DFT results

[DFT (r2SCAN)] Rb2SiAs2 in Ibam, (110) surface: surface energy γ = 0.2 J/m2
[DFT (r2SCAN)] Co₄₇Ga₁₆Nb in Fmm2: shear modulus of elasticity = 88 GPa, tensile modulus = 228 GPa
[RPBE] Sc3NiGe2 in Pnma, (101) surface: RPBE adsorption energy of H = -0.86 eV
[DFT (r2SCAN)] F₃Mg₃N in Pm-3m: depth of the in-gap state of the self-trapped hole = 2.59 eV, hole self-trapping energy = 1.05 eV
[DFT (r2SCAN)] Fe₃GeMn₂ in I4₁/amd, (100) face: surface energy γ = 1.8 J/m2
[DFT (r2SCAN)] PbTiTeO6 in P312: cell volume per atom = 14 Å³ per atom
[DFT (r2SCAN)] BeNb₃₆O₉₆Sr₅ in Pm: Debye sound velocity = 4.22 km s⁻¹, maximum speed of sound in any direction = 7.77 km s⁻¹, lowest elastic wave velocity along any direction = 3.45 km s⁻¹, longitudinal acoustic impedance of the polycrystalline aggregate = 34.3 MRayl, κ_min (Cahill, 300 K) = 1.19 W m-1 K-1
[r2SCAN, against HSE06's band edges] Ag₃PS₄ in Pmn2₁, hydrogen at an interstitial site: donor ionization energy ΔE_D from the conduction band edge = 1.00 eV, deepest defect transition level, from the nearer of the VBM and CBM = 1.00 eV, acceptor ionization energy ΔE_A from the valence band edge = 1.24 eV, formation energy of H_i⁺ at the VBM = 0.41 eV
[DFT (r2SCAN)] AlNiTa₄ in P4/nbm, (110) face, spin-unpolarized: surface energy γ = 2.8 J/m2
[RPBE] IrSb₂Tm₅ in Pbam, (100) face: RPBE adsorption energy of H = -0.78 eV, DFT-RPBE OH adsorption energy = -2.20 eV, E_ads(H) − E_ads(OH) (RPBE) = 1.42 eV
[DFT (LDA)] BHf₃N₂ in Immm, helium at an interstitial site: binding energy of a single interstitial He atom = -4.03 eV, relaxation volume of one He interstitial = 5.5 Å3, Δμ_tot of the cell upon incorporation of a single He atom = 0.00 Bohr magnetons
[the study of doping limits (r2SCAN+rVV10, against HSE06's band edges)] AuK₃Na₂P₂ in P6₃/mmc: depth of the n-type pinning level below the bottom of the conduction band = 0.483 eV, p-type doping limit above the VBM = 0.14 eV
[DFT (r2SCAN)] Heusler Co₂GaTa: site magnetic moment (max.) = 1.16 Bohr magnetons, spontaneous magnetization = 0.45 T, magnitude of the spin polarisation of the Fermi-level density of states = 100 %, magnetic energy difference ΔE = E_other − E_FM (lowest-energy other order) = 130 meV per magnetic atom
[DFT (r2SCAN)] N₄O₃Si₃Y₂ in P2₁, (10-1) face: surface energy γ = 1.9 J/m2
[DFT (r2SCAN)] Si₃SnTi₂ in C222₁: shear modulus of elasticity = 92 GPa, tensile modulus = 222 GPa
[r2SCAN+rVV10] Ag₁₆S₁₆Sn₇TaTe₈ in P1: site magnetic moment (max.) = 0.30 Bohr magnetons, spontaneous magnetization = 0.00 T, magnetic energy difference ΔE = E_other − E_FM (lowest-energy other order) = -6 meV per magnetic atom